{"compound": "diamond-cubic germanium", "system": "S–As defect pair (S_Ge–As_Ge), at the measured lattice, charge +1, atom: S with 3 Ge at 2.37 to 2.38 Å, part of the defect", "method": "r²SCAN", "net Bader charge on S in the ground state [e]": -0.81}